{"formula": "orthorhombic Sc₂HfNiCu₂Al₃(0 1 0) surface", "sg": "No. 38", "case": "12.0 Å thick", "xc": "PBEsol", "density of states within about 0.2 eV of the Fermi level [states/eV per atom]": 0.667}